DFT results

[HSE06 on r2SCAN geometries] amorphous InGaZnO_x (In/Ga/Zn molar ratio 1/3/6), Zn atom (bonded to 5 O; to 4 O without the defect; 3.43 Å from the defect) at an O vacancy holding one H (charge -1; as H on metal; the missing O was bonded to 2 Ga and 2 Zn; nearest metals Ga at 1.3 Å, Zn at 1.8 Å, Zn at 2.0 Å, Zn at 3.1 Å and Ga at 3.6 Å) (remark: such values missed their lab check; a learned potential made the glass; metals trap two of the electrons, and in HSE06 such forms are almost never as stable as charge +1; includes a lasting rearrangement of the glass): zinc-67 quadrupolar coupling C_Q = 17.8 MHz
[DFT-r2SCAN] amorphous ternary oxide containing indium and zinc in a mole ratio of 5 to 1, Zn atom (bonded to 5 O; 3.68 Å from the defect) at an O vacancy (charge 0; the missing O was bonded to 4 In; nearest metals In at 1.8 Å, In at 2.0 Å, In at 2.8 Å, In at 2.8 Å and In at 3.7 Å) (remark: such values missed their lab check; a learned potential made the glass; the structure isn't a minimum in HSE06; it may ionize in a larger cell; includes a lasting rearrangement of the glass): zinc-67 quadrupolar coupling C_Q = -27.4 MHz, EFG asymmetry parameter η = 0.71
[DFT-r2SCAN] amorphous InGaZnO_x (In/Ga/Zn molar ratio 2/1/1), Zn atom (neighbours O at 1.89, 2.11, 2.15 and 2.15 Å; H at 1.85 Å; nearest metal Ga at 2.89 Å; 1.85 Å from the defect) at an O vacancy holding two H (charge +2; as one H on metal and a hydroxyl; the missing O was bonded to 2 In and 2 Zn; nearest metals Zn at 1.9 Å, In at 2.2 Å, In at 2.2 Å, Zn at 2.6 Å and Zn at 3.5 Å) (remark: such values missed their lab check; a learned potential made the glass; the sign means little, as η is near 1): zinc-67 quadrupolar coupling C_Q = 24.7 MHz, EFG asymmetry parameter η = 0.95
[DFT-r2SCAN] amorphous InGaZnO_x (In/Ga/Zn molar ratio 4/2/3), Zn atom (bonded to 4 O; 2.53 Å from the defect) at interstitial H (charge -1; as H on metal; nearest metals Ga at 1.8 Å, In at 1.8 Å, Zn at 2.5 Å, In at 2.8 Å and Ga at 2.8 Å) (remark: such values missed their lab check; a learned potential made the glass; usually not the lowest form at this charge): zinc-67 quadrupolar coupling C_Q = -40.6 MHz, EFG asymmetry parameter η = 0.48
[LAK on r2SCAN geometries] amorphous ternary oxide containing indium and zinc in a mole ratio of 1 to 3, Zn atom (bonded to 4 O; 3.63 Å from the defect) at an O vacancy (charge +2; the missing O was bonded to 2 In and 2 Zn; nearest metals In at 1.6 Å, Zn at 2.8 Å, In at 2.8 Å, Zn at 3.2 Å and Zn at 3.2 Å) (remark: such values missed their lab check; a learned potential made the glass; includes a lasting rearrangement of the glass): zinc-67 quadrupolar coupling C_Q = 37.8 MHz
[LAK on r2SCAN geometries] amorphous InGaZnO_x (In/Ga/Zn molar ratio 2/2/1), Zn atom (bonded to 5 O; 3.73 Å from the defect) at interstitial H (charge -1; as H on metal; nearest metals Ga at 1.7 Å, Zn at 1.7 Å, In at 3.0 Å, Ga at 3.0 Å and In at 3.2 Å) (remark: such values missed their lab check; a learned potential made the glass; usually not the lowest form at this charge; includes a lasting rearrangement of the glass): zinc-67 quadrupolar coupling C_Q = 30.9 MHz
[LAK on r2SCAN geometries] amorphous ternary oxide containing gallium and zinc in a mole ratio of 1 to 5, Zn atom (bonded to 3 O; to 4 O without the defect; 2.48 Å from the defect) at an O vacancy (charge +2; the missing O was bonded to 4 Zn; nearest metals Zn at 2.4 Å, Zn at 2.5 Å, Zn at 2.5 Å, Zn at 2.7 Å and Zn at 3.6 Å) (remark: such values missed their lab check; a learned potential made the glass): zinc-67 quadrupolar coupling C_Q = 56.8 MHz
[DFT-r2SCAN] amorphous InGaZnO4 with a low mass density of 5.24 g cm⁻³, Zn atom (bonded to 4 O; 3.30 Å from the defect) at an O vacancy holding one H (charge -1; as H on metal; the missing O was bonded to 2 Ga and 1 Zn; nearest metals Ga at 1.7 Å, Ga at 1.8 Å, Zn at 3.1 Å, Zn at 3.3 Å and In at 3.4 Å) (remark: such values missed their lab check; a learned potential made the glass; metals trap two of the electrons, and in HSE06 such forms are almost never as stable as charge +1): zinc-67 quadrupolar coupling C_Q = 23.9 MHz, EFG asymmetry parameter η = 0.51
[LAK on r2SCAN geometries] amorphous InGaZnO_x (In/Ga/Zn molar ratio 1/2/1), Zn atom (bonded to 4 O at 1.94 to 2.06 Å), quenched sample no. 2, free of defects (remark: such values missed their lab check; a learned potential made the glass): zinc-67 quadrupolar coupling C_Q = -18.6 MHz
[LAK on r2SCAN geometries] amorphous InGaZnO_x (In/Ga/Zn molar ratio 1/1/4), Zn atom (bonded to 4 O; 2.79 Å from the defect) at an O vacancy (charge +2; the missing O was bonded to 4 Zn; nearest metals Zn at 2.0 Å, Zn at 2.1 Å, Zn at 2.2 Å, Zn at 2.8 Å and Zn at 3.3 Å) (remark: such values missed their lab check; a learned potential made the glass): zinc-67 quadrupolar coupling C_Q = 17.7 MHz
[LAK on r2SCAN geometries] amorphous InGaZnO_x (In/Ga/Zn molar ratio 1/4/1), Zn atom (bonded to 4 O; 3.57 Å from the defect) at an O vacancy holding one H (charge -1; as H on metal; the missing O was bonded to 1 In and 2 Ga; nearest metals Ga at 1.5 Å, In at 1.6 Å, Ga at 2.3 Å, Ga at 3.3 Å and Zn at 3.6 Å) (remark: such values missed their lab check; a learned potential made the glass; metals trap two of the electrons, and in HSE06 such forms are almost never as stable as charge +1): zinc-67 quadrupolar coupling C_Q = 31.7 MHz
[HSE06 on r2SCAN geometries] amorphous ternary oxide containing gallium and zinc in a mole ratio of 1 to 2, Zn atom (bonded to 5 O; 3.85 Å from the defect) at an O vacancy holding two H (charge +2; as one H on metal and a hydroxyl; the missing O was bonded to 1 Ga and 3 Zn; nearest metals Ga at 1.9 Å, Zn at 1.9 Å, Zn at 2.1 Å, Zn at 2.8 Å and Zn at 3.3 Å) (remark: such values missed their lab check; a learned potential made the glass): zinc-67 quadrupolar coupling C_Q = -24.6 MHz
[HSE06 on r2SCAN geometries] amorphous ternary oxide containing indium and zinc in a mole ratio of 1 to 1, Zn atom (bonded to 4 O; 2.25 Å from the defect) at interstitial H (charge +1; as a hydroxyl; nearest metals Zn at 2.2 Å, Zn at 2.3 Å, In at 2.4 Å, Zn at 2.8 Å and In at 2.9 Å) (remark: such values missed their lab check; a learned potential made the glass): zinc-67 quadrupolar coupling C_Q = 18.3 MHz
[DFT-r2SCAN] amorphous In-Ga-Zn oxide (In:Ga:Zn = 1:1:2), Zn atom (bonded to 4 O; 2.75 Å from the defect) at an O vacancy (charge +2; the missing O was bonded to 1 In, 1 Ga and 2 Zn; nearest metals Zn at 2.4 Å, In at 2.5 Å, Zn at 2.7 Å, Zn at 2.9 Å and Ga at 3.0 Å) (remark: such values missed their lab check; a learned potential made the glass; includes a lasting rearrangement of the glass): zinc-67 quadrupolar coupling C_Q = 35.1 MHz, EFG asymmetry parameter η = 0.85
[DFT-r2SCAN] amorphous InGaZnO_x (In/Ga/Zn molar ratio 5/1/6), Zn atom (bonded to 4 O; 2.61 Å from the defect) at interstitial H (charge +1; as a hydroxyl; nearest metals Zn at 2.6 Å, Zn at 2.6 Å, In at 2.6 Å, Zn at 2.8 Å and Zn at 2.8 Å) (remark: such values missed their lab check; a learned potential made the glass; includes a lasting rearrangement of the glass): zinc-67 quadrupolar coupling C_Q = -20.3 MHz, EFG asymmetry parameter η = 0.48
[DFT-r2SCAN] amorphous ternary oxide containing indium and zinc in a mole ratio of 1 to 5, Zn atom (bonded to 4 O; 2.94 Å from the defect) at interstitial H (charge -1; as H on metal; nearest metals Zn at 1.6 Å, Zn at 1.9 Å, Zn at 2.4 Å, Zn at 2.4 Å and Zn at 2.9 Å) (remark: such values missed their lab check; a learned potential made the glass; usually not the lowest form at this charge; the sign means little, as η is near 1): zinc-67 quadrupolar coupling C_Q = 35.4 MHz, EFG asymmetry parameter η = 0.96
[HSE06 on r2SCAN geometries] amorphous InGaZnO_x (In/Ga/Zn molar ratio 3/1/2), Zn atom (bonded to 4 O; 2.97 Å from the defect) at interstitial H (charge +1; as a hydroxyl; nearest metals Zn at 2.2 Å, Ga at 2.5 Å, In at 2.6 Å, In at 2.9 Å and In at 2.9 Å) (remark: such values missed their lab check; a learned potential made the glass): zinc-67 quadrupolar coupling C_Q = 10.5 MHz
[LAK on r2SCAN geometries] amorphous ternary oxide containing indium and zinc in a mole ratio of 1 to 2, Zn atom (bonded to 4 O; 3.45 Å from the defect) at an O vacancy holding two H (charge +2; as one H on metal and a hydroxyl; the missing O was bonded to 2 In and 2 Zn; nearest metals Zn at 1.9 Å, In at 2.0 Å, In at 2.3 Å, Zn at 3.0 Å and Zn at 3.5 Å) (remark: such values missed their lab check; a learned potential made the glass): zinc-67 quadrupolar coupling C_Q = -26.9 MHz